Computed values

r2SCAN predicts that CaLaGe$_3$ in Cmcm has a shear modulus of 27 GPa and a Young's modulus of 70 GPa.